Relaxed structures from a DFT study of Ti substituting for Si at the coincidence interface of tetragonal MoSi2(110) with Si-terminated 3C-SiC(111)

They can include metastable forms and reference structures, such as a clean host or a free molecule. Learned potentials proposed many of the starting structures, and made any amorphous part.

A periodic cell (C36Mo24Si83Ti), relaxed in r2SCAN with the first 30 atoms held:
144
Lattice="9.0347 0 0 4.4959 7.8367 0 -0.4958 0.0552 24.0466" pbc="T T T"
Si 1.462 2.623 20.817
Si 4.448 2.596 20.824
Si 2.939 5.212 20.77
Si 4.48 7.847 20.835
Si 7.48 7.832 20.814
Si 10.461 7.825 20.773
Si 7.458 2.603 20.939
Si 5.952 5.205 20.933
Si 8.965 5.215 20.911
C 11.989 6.964 21.324
C 2.941 1.724 21.387
C 5.919 1.68 21.503
C 4.384 4.33 21.497
C 7.455 4.339 21.492
C 10.521 4.354 21.494
C 8.992 6.992 21.493
C 9.02 1.738 21.565
C 5.98 6.989 21.563
Si 11.907 6.914 23.203
Si 2.877 1.684 23.277
Si 9.576 2.962 23.502
Mo 2.838 4.301 23.549
Si 7.32 6.858 23.499
Mo 5.127 0.347 23.55
Mo 0.604 0.367 23.583
Si 7.329 1.659 23.645
Si 5.136 2.99 23.623
Si 5.071 5.556 23.643
Mo 7.377 4.29 23.733
Si 9.638 5.598 23.667
Si 2.206 0.949 1.704
Si 2.235 3.569 1.737
Si 4.481 7.499 1.704
Si 8.989 7.507 1.736
Si 6.726 0.928 1.772
Mo 4.473 2.262 1.775
Mo 8.998 2.265 1.812
Si 6.742 3.575 1.825
Si 4.436 4.879 1.771
Si 8.99 4.878 1.825
Mo 6.726 6.186 1.811
Mo 11.25 6.186 1.81
Mo 1.095 0.301 4.043
Mo 5.613 0.305 4.041
Si 3.36 1.614 3.999
Si 7.884 1.617 4.035
Si 5.596 2.908 4.016
Si 10.117 2.914 4.037
Mo 3.343 4.217 4.045
Si 5.611 5.533 4.03
Si 10.139 5.54 4.034
Si 7.851 6.828 4.033
Si 12.363 6.828 4.039
Mo 7.869 4.225 4.064
Si 2.178 0.929 6.216
Mo 4.524 2.282 6.233
Si 6.753 0.949 6.292
Mo 8.995 2.263 6.31
Si 2.233 3.554 6.329
Si 6.759 3.578 6.303
Si 4.464 4.878 6.296
Si 8.992 4.867 6.32
Mo 6.73 6.171 6.306
Mo 11.238 6.177 6.292
Si 4.464 7.481 6.316
Si 8.984 7.505 6.312
Ti 3.306 1.587 8.447
Mo 5.658 0.287 8.525
Si 5.612 2.918 8.531
Mo 3.334 4.249 8.535
Mo 1.042 0.278 8.608
Si 7.883 1.605 8.597
Mo 7.87 4.207 8.61
Si 5.597 5.534 8.582
Si 10.125 5.521 8.616
Si 7.846 6.771 8.583
Si 12.354 6.813 8.594
Si 10.057 2.897 8.678
Mo 4.475 2.277 10.638
Si 8.977 7.527 10.731
Si 2.24 0.93 10.797
Si 6.681 0.933 10.777
Si 4.462 4.864 10.767
Mo 6.703 6.164 10.804
Mo 11.242 6.165 10.764
Si 2.268 3.545 10.872
Si 6.689 3.572 10.872
Si 4.459 7.418 10.931
Mo 8.979 2.223 10.985
Si 8.989 4.903 10.989
Si 4.447 2.584 13.138
Si 2.906 5.247 13.198
Si 6.012 5.265 13.223
Si 7.397 7.765 13.21
Si 10.49 7.792 13.197
Si 1.423 2.639 13.262
Si 7.486 2.662 13.279
Si 8.962 5.181 13.303
Si 4.452 7.837 13.322
C 2.931 1.709 13.825
C 5.979 1.726 13.835
C 4.458 4.355 13.804
C 8.955 6.957 13.846
C 8.972 1.752 13.925
C 10.482 4.352 13.943
C 11.981 6.972 13.93
C 7.459 4.362 13.977
C 5.929 6.97 13.98
Si 2.946 1.728 15.735
Si 4.459 4.353 15.735
Si 5.975 1.738 15.755
Si 8.977 1.749 15.829
Si 10.477 4.345 15.804
Si 7.46 4.351 15.829
Si 5.947 6.964 15.835
Si 8.957 6.961 15.765
Si 11.979 6.965 15.809
C 1.456 0.877 16.433
C 4.457 0.869 16.378
C 7.473 0.873 16.434
C 2.959 3.465 16.387
C 5.953 3.474 16.428
C 4.446 6.08 16.434
C 10.461 6.091 16.412
C 8.968 3.484 16.465
C 7.462 6.091 16.453
Si 1.458 0.873 18.31
Si 4.461 0.866 18.276
Si 7.477 0.869 18.321
Si 2.955 3.471 18.279
Si 5.96 3.476 18.336
Si 4.45 6.085 18.317
Si 7.458 6.078 18.345
Si 10.46 6.086 18.296
Si 8.959 3.481 18.353
C 1.441 2.614 18.941
C 4.454 2.6 18.936
C 2.936 5.21 18.898
C 4.46 7.838 18.945
C 7.457 7.824 18.936
C 10.458 7.83 18.9
C 7.462 2.59 19.006
C 5.94 5.22 19
C 8.973 5.223 18.994

A slab (C36Mo24Si83Ti, net moment 8.6 μB), relaxed in r2SCAN with the first 30 atoms held:
144
Lattice="9.0347 0 0 4.4959 7.8367 0 0 0 34.61" pbc="T T F"
Si 11.976 5.209 14.015
Si 10.463 7.821 14.015
Si 9.02 0.008 14.079
Si 4.449 2.593 14.068
Si 10.499 2.619 14.06
Si 7.482 7.828 14.06
Si 7.46 2.6 14.18
Si 5.953 5.201 14.18
Si 8.967 5.21 14.155
C 2.943 1.721 14.632
C 11.991 6.961 14.568
C 5.921 1.676 14.744
C 4.386 4.327 14.744
C 7.457 4.336 14.736
C 10.523 4.35 14.737
C 8.995 6.988 14.737
C 9.022 1.736 14.808
C 5.981 6.987 14.808
Si 11.908 6.913 16.448
Si 2.877 1.683 16.521
Si 9.576 2.962 16.745
Si 7.32 6.857 16.745
Mo 5.128 0.347 16.794
Mo 0.604 0.366 16.828
Mo 2.838 4.3 16.794
Si 7.329 1.659 16.888
Si 5.136 2.991 16.867
Si 5.072 5.556 16.888
Si 9.637 5.598 16.912
Mo 7.377 4.289 16.978
Si 4.469 2.605 6.505
Si 7.475 2.604 6.509
Si 10.484 2.603 6.497
Si 5.964 5.213 6.509
Si 8.97 5.212 6.506
Si 11.987 5.213 6.515
Si 7.46 7.823 6.497
Si 10.472 7.828 6.515
Si 13.486 7.827 6.512
C 2.959 1.731 7.111
C 5.972 1.733 7.138
C 8.983 1.733 7.132
C 4.46 4.343 7.138
C 7.469 4.342 7.14
C 10.478 4.34 7.128
C 5.958 6.954 7.132
C 8.964 6.954 7.128
C 11.98 6.955 7.132
Si 2.958 1.73 9.01
Si 5.972 1.734 9.038
Si 8.982 1.734 9.032
Si 4.462 4.343 9.038
Si 7.467 4.341 9.039
Si 10.474 4.339 9.028
Si 5.959 6.953 9.032
Si 8.961 6.951 9.028
Si 11.979 6.955 9.033
C 4.46 0.86 9.647
C 2.951 3.466 9.647
C 10.468 6.08 9.649
C 1.459 0.862 9.651
C 7.481 0.861 9.663
C 5.968 3.473 9.685
C 8.97 3.472 9.678
C 4.455 6.086 9.663
C 7.46 6.077 9.678
Si 1.461 0.863 11.542
Si 4.463 0.858 11.535
Si 2.951 3.469 11.535
Si 10.466 6.078 11.539
Si 7.483 0.861 11.558
Si 5.969 3.474 11.591
Si 8.961 3.473 11.582
Si 4.456 6.087 11.558
Si 7.458 6.069 11.582
C 11.978 5.209 12.14
C 10.464 7.822 12.14
C 4.457 2.598 12.178
C 7.468 2.582 12.242
C 10.475 2.604 12.176
C 5.942 5.217 12.242
C 8.975 5.215 12.226
C 7.457 7.815 12.176
C 13.499 7.835 12.183
Si 1.711 1.008 18.999
Si 10.774 3.626 19.028
Si 8.493 7.566 19.027
Si 13.022 7.559 19.005
Si 6.229 0.986 19.063
Mo 3.976 2.319 19.073
Mo 8.501 2.323 19.103
Si 6.242 3.631 19.122
Si 3.939 4.936 19.063
Si 8.492 4.935 19.118
Mo 6.231 6.242 19.103
Mo 10.752 6.245 19.101
Mo 0.601 0.363 21.339
Mo 5.115 0.366 21.338
Si 2.862 1.675 21.317
Si 7.386 1.675 21.324
Si 5.089 2.965 21.325
Si 9.622 2.97 21.326
Mo 2.848 4.279 21.335
Si 5.11 5.595 21.322
Si 9.642 5.6 21.323
Si 7.348 6.892 21.322
Si 11.872 6.891 21.329
Mo 7.364 4.283 21.361
Si 1.719 1.014 23.592
Si 6.242 1.015 23.582
Mo 3.981 2.326 23.595
Mo 8.502 2.324 23.591
Si 6.239 3.627 23.601
Si 10.769 3.636 23.596
Si 3.965 4.929 23.596
Si 8.49 4.932 23.602
Mo 6.225 6.239 23.596
Mo 10.754 6.24 23.595
Si 8.495 7.553 23.579
Si 13.007 7.552 23.595
Mo 0.601 0.371 25.837
Mo 5.121 0.366 25.803
Mo 7.372 4.279 25.838
Si 7.346 6.887 25.84
Si 2.87 1.672 25.867
Si 7.383 1.676 25.854
Si 5.098 2.985 25.923
Si 9.627 2.975 25.88
Mo 2.837 4.276 25.85
Si 5.136 5.608 25.868
Si 9.631 5.601 25.869
Si 11.879 6.88 25.923
Mo 8.505 2.326 28.004
Mo 6.282 6.272 28.044
Si 8.517 7.565 28.002
Si 1.685 1.04 28.083
Si 6.248 1.018 28.068
Mo 3.989 2.257 28.059
Si 8.492 4.887 28.083
Mo 10.694 6.28 28.059
Si 6.296 3.635 28.232
Si 10.795 3.652 28.232
Ti 4.006 4.953 28.198
Si 13.037 7.595 28.231

A slab (C36Mo24Si83Ti, net moment 8.6 μB), relaxed in r2SCAN with the first 30 atoms held:
144
Lattice="9.0347 0 0 4.4959 7.8367 0 0 0 34.61" pbc="T T F"
Si 11.976 5.209 14.015
Si 10.463 7.821 14.015
Si 9.02 0.008 14.079
Si 4.449 2.593 14.068
Si 10.499 2.619 14.06
Si 7.482 7.828 14.06
Si 7.46 2.6 14.18
Si 5.953 5.201 14.18
Si 8.967 5.21 14.155
C 2.943 1.721 14.632
C 11.991 6.961 14.568
C 5.921 1.676 14.744
C 4.386 4.327 14.744
C 7.457 4.336 14.736
C 10.523 4.35 14.737
C 8.995 6.988 14.737
C 9.022 1.736 14.808
C 5.981 6.987 14.808
Si 11.908 6.913 16.448
Si 2.877 1.683 16.521
Si 9.576 2.962 16.745
Si 7.32 6.857 16.745
Mo 5.128 0.347 16.794
Mo 0.604 0.366 16.828
Mo 2.838 4.3 16.794
Si 7.329 1.659 16.888
Si 5.136 2.991 16.867
Si 5.072 5.556 16.888
Si 9.637 5.598 16.912
Mo 7.377 4.289 16.978
Si 4.469 2.605 6.505
Si 7.476 2.604 6.509
Si 10.484 2.603 6.497
Si 5.964 5.213 6.509
Si 8.971 5.212 6.506
Si 11.987 5.213 6.515
Si 7.46 7.823 6.497
Si 10.472 7.828 6.515
Si 13.486 7.827 6.512
C 2.959 1.731 7.111
C 5.972 1.733 7.138
C 8.983 1.733 7.132
C 4.46 4.343 7.138
C 7.469 4.342 7.14
C 10.478 4.34 7.128
C 5.958 6.955 7.132
C 8.965 6.954 7.128
C 11.98 6.955 7.132
Si 2.959 1.73 9.01
Si 5.972 1.734 9.038
Si 8.982 1.734 9.032
Si 4.462 4.343 9.038
Si 7.467 4.341 9.04
Si 10.474 4.339 9.028
Si 5.959 6.954 9.032
Si 8.961 6.951 9.028
Si 11.979 6.955 9.033
C 4.46 0.86 9.647
C 2.951 3.466 9.647
C 10.468 6.08 9.649
C 1.459 0.862 9.651
C 7.481 0.861 9.663
C 5.968 3.473 9.685
C 8.97 3.472 9.678
C 4.455 6.086 9.663
C 7.46 6.078 9.678
Si 1.461 0.863 11.542
Si 4.463 0.858 11.535
Si 2.951 3.469 11.535
Si 10.466 6.078 11.539
Si 7.483 0.861 11.558
Si 5.969 3.474 11.591
Si 8.961 3.474 11.582
Si 4.456 6.087 11.558
Si 7.458 6.069 11.582
C 11.978 5.209 12.14
C 10.464 7.823 12.14
C 4.457 2.598 12.178
C 7.468 2.582 12.242
C 10.475 2.604 12.176
C 5.941 5.218 12.242
C 8.975 5.215 12.227
C 7.457 7.815 12.176
C 13.499 7.835 12.183
Si 1.709 1.007 18.997
Si 10.772 3.626 19.027
Si 8.491 7.565 19.027
Si 13.02 7.558 19.001
Si 6.227 0.985 19.064
Mo 3.974 2.319 19.072
Mo 8.5 2.321 19.104
Si 6.242 3.632 19.118
Si 3.938 4.936 19.064
Si 8.492 4.935 19.117
Mo 6.228 6.243 19.104
Mo 10.751 6.244 19.103
Mo 0.599 0.365 21.345
Mo 5.112 0.365 21.339
Si 2.859 1.673 21.308
Si 7.381 1.677 21.32
Si 5.087 2.964 21.319
Si 9.62 2.972 21.327
Mo 2.845 4.279 21.339
Si 5.112 5.594 21.32
Si 9.639 5.601 21.322
Si 7.35 6.892 21.326
Si 11.867 6.891 21.33
Mo 7.366 4.284 21.356
Si 1.7 1.003 23.57
Si 6.246 1.011 23.581
Mo 4.005 2.339 23.573
Mo 8.488 2.329 23.592
Si 6.244 3.635 23.589
Si 10.77 3.613 23.615
Si 3.969 4.943 23.581
Si 8.491 4.937 23.59
Mo 6.227 6.233 23.592
Mo 10.742 6.241 23.597
Si 8.477 7.572 23.614
Si 13.005 7.551 23.596
Mo 5.156 0.355 25.843
Mo 2.855 4.326 25.843
Mo 7.356 4.281 25.847
Mo 0.568 0.35 25.875
Ti 2.845 1.668 25.914
Si 7.379 1.681 25.884
Si 5.1 2.974 25.875
Si 9.571 2.981 25.88
Si 5.112 5.595 25.884
Si 9.629 5.598 25.883
Si 7.331 6.849 25.879
Si 11.851 6.885 25.878
Mo 10.728 6.235 28.047
Si 6.224 0.992 28.122
Mo 4.009 2.344 28.09
Mo 8.48 2.344 28.053
Si 10.794 3.6 28.081
Si 6.266 3.65 28.134
Si 3.94 4.937 28.122
Si 8.467 4.925 28.127
Mo 6.234 6.222 28.053
Si 8.476 7.603 28.081
Si 13.013 7.558 28.133
Si 1.664 0.985 28.22

A slab (C36Mo24Si83Ti, net moment 4.7 μB), relaxed in r2SCAN with the first 30 atoms held:
144
Lattice="9.0347 0 0 4.4959 7.8367 0 0 0 34.61" pbc="T T F"
Si 11.976 5.209 14.015
Si 10.463 7.821 14.015
Si 9.02 0.008 14.079
Si 4.449 2.593 14.068
Si 10.499 2.619 14.06
Si 7.482 7.828 14.06
Si 7.46 2.6 14.18
Si 5.953 5.201 14.18
Si 8.967 5.21 14.155
C 2.943 1.721 14.632
C 11.991 6.961 14.568
C 5.921 1.676 14.744
C 4.386 4.327 14.744
C 7.457 4.336 14.736
C 10.523 4.35 14.737
C 8.995 6.988 14.737
C 9.022 1.736 14.808
C 5.981 6.987 14.808
Si 11.908 6.913 16.448
Si 2.877 1.683 16.521
Si 9.576 2.962 16.745
Si 7.32 6.857 16.745
Mo 5.128 0.347 16.794
Mo 0.604 0.366 16.828
Mo 2.838 4.3 16.794
Si 7.329 1.659 16.888
Si 5.136 2.991 16.867
Si 5.072 5.556 16.888
Si 9.637 5.598 16.912
Mo 7.377 4.289 16.978
Ti 4.436 4.359 4.716
Si 4.473 2.599 6.474
Si 7.461 2.612 6.516
Si 10.51 2.618 6.494
Si 5.971 5.212 6.48
Si 8.974 5.205 6.532
Si 11.985 5.213 6.476
Si 7.456 7.826 6.513
Si 10.48 7.829 6.541
Si 13.484 7.798 6.509
C 2.964 1.728 7.119
C 5.973 1.729 7.148
C 8.989 1.729 7.085
C 7.472 4.343 7.149
C 10.48 4.345 7.143
C 5.963 6.951 7.139
C 8.965 6.953 7.127
C 11.977 6.951 7.147
C 4.464 4.34 7.172
Si 2.96 1.732 9.012
Si 5.973 1.735 9.041
Si 8.984 1.733 9.017
Si 4.459 4.343 9.026
Si 7.465 4.34 9.043
Si 10.476 4.339 9.033
Si 5.958 6.951 9.034
Si 8.961 6.951 9.036
Si 11.979 6.953 9.038
C 1.458 0.862 9.647
C 4.46 0.86 9.651
C 7.485 0.862 9.661
C 2.952 3.466 9.653
C 5.965 3.474 9.689
C 8.969 3.468 9.676
C 4.455 6.085 9.669
C 7.46 6.077 9.682
C 10.468 6.08 9.656
Si 1.459 0.864 11.539
Si 4.463 0.859 11.537
Si 2.951 3.469 11.535
Si 10.466 6.078 11.541
Si 7.485 0.862 11.556
Si 5.968 3.474 11.59
Si 8.961 3.471 11.58
Si 4.456 6.087 11.558
Si 7.457 6.069 11.584
C 11.978 5.209 12.143
C 10.466 7.823 12.141
C 4.457 2.598 12.181
C 7.467 2.582 12.245
C 10.475 2.604 12.178
C 5.941 5.217 12.246
C 8.975 5.213 12.228
C 7.456 7.815 12.177
C 13.499 7.835 12.185
Si 1.711 1.008 19.001
Si 10.774 3.626 19.028
Si 8.492 7.565 19.029
Si 13.022 7.559 19.005
Si 6.229 0.986 19.064
Mo 3.975 2.319 19.072
Mo 8.5 2.323 19.101
Si 6.241 3.631 19.122
Si 3.941 4.937 19.064
Si 8.492 4.935 19.119
Mo 6.231 6.242 19.102
Mo 10.753 6.245 19.099
Mo 0.602 0.363 21.336
Mo 5.114 0.365 21.336
Si 2.862 1.675 21.316
Si 7.383 1.674 21.323
Si 5.09 2.965 21.327
Si 9.622 2.97 21.327
Mo 2.848 4.28 21.334
Si 5.112 5.597 21.324
Si 9.641 5.6 21.322
Si 7.348 6.891 21.33
Si 11.871 6.892 21.332
Mo 7.364 4.284 21.358
Si 1.722 1.013 23.583
Si 6.236 1.012 23.591
Mo 3.985 2.317 23.587
Mo 8.497 2.321 23.579
Si 6.235 3.63 23.606
Si 10.768 3.637 23.608
Si 3.968 4.932 23.585
Si 8.491 4.936 23.594
Mo 6.226 6.239 23.6
Mo 10.747 6.25 23.587
Si 13.007 7.549 23.599
Si 8.492 7.552 23.597
Mo 0.601 0.373 25.824
Mo 5.116 0.364 25.837
Si 9.623 2.974 25.844
Mo 2.825 4.27 25.793
Mo 7.372 4.279 25.825
Si 2.874 1.679 25.88
Si 7.377 1.673 25.851
Si 5.081 3 25.908
Si 5.099 5.586 25.914
Si 9.639 5.602 25.882
Si 7.332 6.88 25.882
Si 11.883 6.859 25.908
Mo 8.521 2.336 27.981
Si 10.774 3.641 28.042
Mo 6.218 6.235 28.044
Si 1.694 1.022 28.083
Si 6.272 1.033 28.082
Mo 4.006 2.309 28.055
Si 6.295 3.613 28.12
Si 8.48 4.905 28.084
Mo 10.746 6.27 28.056
Si 8.493 7.553 28.069
Si 13.017 7.606 28.12
